Mn5Fe4O12 (space group P-1) was studied in r²SCAN+U, where its E_f equals -1.9 eV per atom.
Within r2SCAN meta-GGA, Ra3SrSn2O6 (space group P-3m1) is found to have a density of states effective mass for electrons of 1.2 m_0, an effective DOS Nc (T = 300 K) of 3.1e+19 cm^-3, a gap to the next-higher conduction band of 1.85 eV, a valence-band hole effective mass of 1.1 m_0, a hole DOS mass mdh of 1.2 m_0 and a 300 K effective density of valence-band states NV of 3.4e+19 cm^-3.
Within r2SCAN meta-GGA, V₈Cr₂Ir (space group C2/m) is found to have a V 3d PDOS at EF (states/eV/V atom) of 0.85, a Cr 3d PDOS at EF (states/eV/Cr atom) of 0.53 and an Ir 5d PDOS at EF (states/eV/Ir atom) of 0.15.
Within HSE06 hybrid DFT, Ba₂IrO₅ (space group Pnma) is found to have a calculated Eg (direct) of 2.08 eV.